Computed values

| formula | space group | system | method | remark | result |
|---|---|---|---|---|---|
| hydroxylated wurtzite ZnO(0001), with 5.6 bridging OH per nm² | - | Si atom (bonded to 2 H and 2 Cl, and to O of the surface) of intact adsorbed SiH2Cl2, coverage 0.92 per nm² | r2SCAN on r2SCAN+rVV10 geometries | the slab has an unscreened polarization field; at best metastable, as a reacted form is lower; a bond of the surface opens | Bader charge on Si in the ground state 2.80 e; Q_Bader of Si (final state, incl. core-hole charge) 2.10 e; screening electrons gained by the adsorbate with the core hole (Bader count, which overstates charge transfer) 0.32 |
| cubic molybdenum (Mo) | Im3̄m, No. 229 | decohesion at a (100) layer of silicon atoms substituting for molybdenum, 1 Si per 4 primitive in-plane unit cells (planar density 2.52 × 10¹⁴ cm⁻²), electrically neutral cell, fracture plane between layers 1.58 Å apart, Si inside the crystal before fracture | r²SCAN | r2SCAN probably overstates the clean faces' magnetism | Bader charge on Si -0.55 e; shortest Si-Mo interatomic distance 2.733 angstrom; elongation along the sheet normal -0.04 angstrom |
| OH/H-terminated Si₀.₅Ge₀.₅(100) (OH on Si and H on Ge of each dimer, alternating sides along the row) | - | surface Si atom (bonded to 2 Si and Ge, and to O of the adsorbate; 2.8 Å below the adsorbate-free surface's top heavy atom) beside reacted RuO4 (split into O2Ru (on Ge and Si), O (on Si) and O (on Ge and Si)), adsorption density 0.82 nm⁻² | r2SCAN on r2SCAN+rVV10 geometries | one random arrangement of the alloy; other products may be lower | Bader charge on Si in the ground state 0.74 e; Q_Bader of Si (final state, incl. core-hole charge) -0.11 e |
| pristine (0001) facet of β-phase Si₃N₄ | - | surface Si atom (bonded to 3 N, and to N of the adsorbate; 0.2 Å below the adsorbate-free surface's top heavy atom; Si-N 1.63 to 1.79 Å, Si-adsorbate N 1.86 Å) beside intact adsorbed SiH2(NEt2)2, adsorption density 0.67 nm⁻² | r2SCAN on r2SCAN+rVV10 geometries | the surface is metastable, as it has a lower form; partly dissociated, with a bond stretched by over 18%; at best metastable, as a reacted form is lower | Bader charge on Si in the ground state 3.03 e; Q_Bader of Si (final state, incl. core-hole charge) 2.91 e |
| TiN(001)/a-SiO₂/TiN(001) (+1.7 O/nm²) | - | Si atom (bonded to 3 O at 1.62 to 1.68 Å and 1 Si at 2.46 Å; 1.4 Å from the defect's centre; 3.5 Å into the amorphous SiO2 from the electrode's outer plane) at an O vacancy (3.9 Å into the amorphous SiO2 from the electrode's outer plane) in a stack | r²SCAN | one small model of the interface | Bader charge on Si in the ground state 2.57 e; electron gain Δn at the core-hole site (bands within ~1 eV of EF) 0.03 |